Calculated properties

With SevenNet-l3i5 (machine-learned potential), we obtain for Rb$_{2}$SbF$_{5}$ in Cmcm an average volume per atom of 20.3 Å³ per atom.
Calculations on Pb$_{4}$SnSSe$_{4}$ in C2/m with PBEsol yield an average volume per atom of 27.4 Å³ per atom.
Calculations on Pt$_{8}$Ag in I4/mmm with PBEsol yield an average volume per atom of 15.3 Å³ per atom.
With MACE-MPA-0 (machine-learned potential), we obtain for La5PbSiO12 in C2 an average volume per atom of 15.7 Å³ per atom.
Calculations on BaYCuSe$_{3}$ in P2$_{1}$/m with r2SCAN yield an average volume per atom of 27.3 Å³ per atom.
With PBEsol, we obtain for KPtF$_{6}$ in R$\bar{3}$ an average volume per atom of 14.7 Å³ per atom.
With PBEsol, we obtain for MnCo$_{5}$ in P4/mmm (remark: doubtful) an average volume per atom of 10.3 Å³ per atom.
With PET-OMAD-S (machine-learned potential), we obtain for In$_{5}$AlP$_{4}$Sb$_{2}$ in Pm an average volume per atom of 27.4 Å³ per atom.
Calculations on CdFeGe$_{2}$O$_{6}$ in C2/c with PET-OMat-S (machine-learned potential) yield an average volume per atom of 12.7 Å³ per atom.
Calculations on HfZr$_{7}$Fe$_{2}$Ni$_{2}$As$_{4}$ in Cm with PET-OMat-S (machine-learned potential) yield an average volume per atom of 17.8 Å³ per atom.
With HSE06, we obtain for Ga$_{4}$Al$_{2}$PSb$_{3}$As$_{2}$ in P1 an average volume per atom of 25.3 Å³ per atom.
With rev-vdW-DF2, we obtain for Pt4SeS7 in Pm an average volume per atom of 19.3 Å³ per atom.
With B1WC, we obtain for Al$_{2}$S$_{2}$Te in I4$_{1}$md an average volume per atom of 24.7 Å³ per atom.
With r2SCAN+D3(BJ)-ATM, we obtain for Sr$_{2}$Cu in C2/m an average volume per atom of 37.7 Å³ per atom.
Calculations on monoclinic BeAg2SiTe2Se2 in C2, no. 5 with HSE06 yield an average volume per atom of 25.1 Å³ per atom.
With r2SCAN, we obtain for Co$_{2}$Pt$_{6}$Cu$_{5}$Ni$_{3}$ in C2 an average volume per atom of 12.9 Å³ per atom.